First-principles data

| Compound | Case | Theory | Remark | Highest thermodynamically stable charge state [e] |
|---|---|---|---|---|
| diamond-cubic germanium | K_Ge | r²SCAN with HSE06 band edges | a further charge may be stable; this method missed its lab check | 0.00 |